{"formula": "hydrogen interstitial defect in amorphous In-Ga-Zn oxide of metal composition In:Ga:Zn = 1:4:1", "case": "charge state -1, H bonded to Ga (1.68 Å) and Zn (1.86 Å), closest O 2.44 Å away from H", "xc": "r2SCAN", "remark": "a learned potential made the glass; this method's wavenumbers just missed their lab check", "top harmonic frequency among the H vibrations [cm^-1]": 1453, "net Bader charge of H [e]": -0.46}
{"formula": "the intermediate in the aqueous cleavage of the Si-Br bond of SiH3-Br by HF", "case": "3 further explicit waters, etchant at 1 mol/L, associative path; at this point: adduct", "xc": "B3LYP-D4/C-PCM", "Si–Br distance to the leaving group [Å]": 2.821, "Si–F distance to the incoming group [Å]": 1.723, "angle of the new bond relative to the bond to the leaving group [°]": 180}
{"formula": "monoclinic HfZrO4", "sg": "Pc", "case": "oxygen–hafnium divacancy (V_O–V_Hf), polar orthorhombic phase, Hf and Zr in alternate (001) planes, charge -3, spin 1/2, on the O site with 2 Hf and 1 Zr at a mean 2.11 Å, about C1 symmetry, nucleus: Zr with 6 O at 2.02 to 2.28 Å, with the most spin", "xc": "r²SCAN on HSE06 geometries", "remark": "not checked against measurements", "quadrupolar coupling constant of ⁹¹Zr [MHz]": -59.4}
{"formula": "wurtzite Al0.75Sc0.25N doped with Zr (12.5% of cation sites), charge-compensated by cation vacancies (4.17% of cation sites)", "case": "0 GPa, Al28Sc12Zr6N48 quasirandom supercell, single configuration", "xc": "PBEsol", "κ⊥ (static, perpendicular to c, fixed strain)": 10.95, "static k value along c at fixed strain": 18.90}
{"formula": "amorphous InGaZnO4 with a low mass density of 5.53 g cm⁻³", "case": "In atom (bonded to 5 O; 3.89 Å from the defect) at an O vacancy holding two H (charge +2; as one H on metal and a hydroxyl; the missing O was bonded to 1 In, 1 Ga and 1 Zn; nearest metals Zn at 1.9 Å, In at 2.1 Å, Ga at 2.7 Å, Zn at 3.4 Å and Zn at 3.4 Å)", "xc": "r2SCAN", "remark": "such values missed their lab check, which had only other elements; a learned potential made the glass; the sign means little, as η is near 1", "nuclear quadrupole interaction constant C_Q(¹¹⁵In) [MHz]": 244, "asymmetry parameter of the nuclear quadrupole interaction": 0.98}
{"formula": "solid W(NtBu)2(py)2Cl2", "case": "molecular crystal, space group Pna21, 4 formula units per primitive cell", "xc": "rev-vdW-DF2", "volumetric mass density [g/cm3]": 1.715, "shortest lattice parameter [Å]": 8.897, "second-smallest lattice parameter, median(a, b, c) [Å]": 14.827, "largest unit cell dimension [Å]": 16.303}
{"formula": "gaseous SnHMe", "case": "name: hydrido(methyl)tin", "xc": "ωB97M-V//ωB97X-D3(BJ)", "proportion of Sn 5p character in the extra electron's orbital in the optimised anion structure [%]": 98, "r.m.s. radius of the attached electron's orbital in the geometry-optimised anion [Å]": 2.2}
{"formula": "otherwise clean Si(001)-2×1", "case": "reaction SiCl2* → SiCl* + Cl* (decomposition of an adsorbed fragment; the group's Cl moves to a surface Si atom that is two bonds from its site) bridging the two atoms of one dimer (Si and Si), 2.36 nm² cell", "xc": "r²SCAN+rVV10", "remark": "not checked against measurements; a state with two lone dangling bonds may have a lower, spin-polarized form", "energy of reaction [eV]": -0.04}